compound & space group & theory & result \\
\hline
Rh2VGe & I4/mmm & PBEsol & current weighted mean free path at 300 K 5.9 nm; currents spin polarisation towards the majority -40 % \\
hexagonal YMn6Ge6 & #191 & PBEsol & current weighted mean free path at 300 K 8.7 nm; size of the currents spin polarisation 0.0 % \\
B2 EuCd & - & PBEsol & current weighted mean free path at 300 K 9.0 nm; size of the currents spin polarisation 0.0 % \\
cubic MgCo & #227 & PBEsol & current weighted mean free path at 300 K 15 nm; currents spin polarisation towards the majority 91 % \\
hexagonal Ba3MnN3 & #176 & PBEsol & current weighted mean free path at 300 K 3.8 nm; size of the currents spin polarisation 0.0 % \\
cubic MnNi7 & #225 & PBEsol & current weighted mean free path at 300 K 39 nm; currents spin polarisation towards the majority 73 % \\
Fe4CoGe2 & R-3m & PBEsol & current weighted mean free path at 300 K 6.5 nm; currents spin polarisation towards the majority 45 % \\
cubic TbMgCo4 & #216 & PBEsol & current weighted mean free path at 300 K 18 nm; currents spin polarisation towards the majority 82 % \\
tetragonal Co4Pt5 & #139 & PBEsol & current weighted mean free path at 300 K 22 nm; currents spin polarisation towards the majority 85 % \\
trigonal Fe5Ge & #164 & PBEsol & current weighted mean free path at 300 K 7.7 nm; currents spin polarisation towards the majority 44 % \\
tetragonal Mn6AlGe & #123 & PBEsol & current weighted mean free path at 300 K 1.8 nm; currents spin polarisation towards the majority 21 % \\
hexagonal MnCoSi & #189 & PBEsol & current weighted mean free path at 300 K 3.5 nm; currents spin polarisation towards the majority 51 % \\
orthorhombic GdNiGe2 & #63 & PBEsol & current weighted mean free path at 300 K 6.0 nm; size of the currents spin polarisation 0.0 % \\
tetragonal GdNi2B2C (gadolinium nickel borocarbide) & #139 & PBEsol & current weighted mean free path at 300 K 5.2 nm; currents spin polarisation towards the majority 14 % \\
tetragonal MgMnPt6 & #123 & PBEsol & current weighted mean free path at 300 K 7.8 nm; currents spin polarisation towards the majority 7 % \\
Co5Al & Cmmm & PBEsol & current weighted mean free path at 300 K 19 nm; currents spin polarisation towards the majority 88 % \\
orthorhombic MnFe3Al2 & #65 & PBEsol & current weighted mean free path at 300 K 5.3 nm; currents spin polarisation towards the majority 56 % \\
rhombohedral TlEuS2 & #166 & PBEsol & current weighted mean free path at 300 K 3.7 nm; size of the currents spin polarisation 0.0 % \\
ErFe4B & P6/mmm & PBEsol & current weighted mean free path at 300 K 6.3 nm; currents spin polarisation towards the majority 71 % \\
Cu3Au-type Sc3In & - & PBEsol & current weighted mean free path at 300 K 6.4 nm; currents spin polarisation towards the majority -49 % \\
beta-manganese monoboride & - & PBEsol & current weighted mean free path at 300 K 5.9 nm; currents spin polarisation towards the majority -53 % \\
C15 EuPt2 & - & PBEsol & current weighted mean free path at 300 K 6.0 nm; currents spin polarisation towards the majority 37 % \\
tetragonal FeCo4Ni4 & #139 & PBEsol & current weighted mean free path at 300 K 64 nm; currents spin polarisation towards the majority 94 % \\
rhombohedral UBi (uranium monobismuthide) & #166 & PBEsol & current weighted mean free path at 300 K 9.4 nm; currents spin polarisation towards the majority -23 % \\
Mn2Ga5 & P4/mbm & PBEsol & current weighted mean free path at 300 K 9.1 nm; currents spin polarisation towards the majority 70 % \\
tetragonal EuAg4In8 & #139 & PBEsol & current weighted mean free path at 300 K 7.7 nm; size of the currents spin polarisation 0.0 % \\
CaCu5-type EuCu5 & - & PBEsol & current weighted mean free path at 300 K 11 nm; currents spin polarisation towards the majority 8 % \\
tetragonal Mn3FeCo4 & #123 & PBEsol & current weighted mean free path at 300 K 19 nm; currents spin polarisation towards the majority 17 % \\
antiperovskite Mn3RhN & Pm-3m & PBEsol & current weighted mean free path at 300 K 3.6 nm; size of the currents spin polarisation 0.0 % \\
MnIrZn2 & I4/mmm & PBEsol & current weighted mean free path at 300 K 15 nm; currents spin polarisation towards the majority 69 % \\
YbCo2 & Fd-3m & PBEsol & current weighted mean free path at 300 K 18 nm; currents spin polarisation towards the majority 87 % \\
orthorhombic MnAl2 & #63 & PBEsol & current weighted mean free path at 300 K 5.8 nm; size of the currents spin polarisation 0.0 % \\